Au4 Ba3 Sn2 Sr1 (C2); DFT-LDA (remark: doubtful: it includes the strain energy of another functional's geometry); energy of mixing from Ba2Au2Sn and Sr2Au2Sn in the Immm structure: 6.705 meV/atom